{"formula": "In-Zn-O in the amorphous phase (In:Zn at. ratio 1:1)", "case": "Zn atom (bonded to 4 O; 3.43 Å from the defect) at interstitial H (charge -1; as a hydroxyl; nearest metals Zn at 2.4 Å, Zn at 2.4 Å, Zn at 2.5 Å, In at 2.7 Å and In at 3.0 Å)", "xc": "HSE06 on r²SCAN geometries", "remark": "such values missed their lab check; a learned potential made the glass; it may ionize in a larger cell; metals trap two of the electrons, and in HSE06 such forms are almost never as stable as charge +1", "⁶⁷Zn quadrupolar coupling constant C_Q [MHz]": 32.0}
{"formula": "gaseous Rh(Me-amd)⁺", "case": "doublet, cation of: (N,N'-dimethylacetamidinato)rhodium", "xc": "r²SCAN-D4//ωB97X-D3(BJ)", "change in electronic energy from doublet to quartet [eV]": 0.41}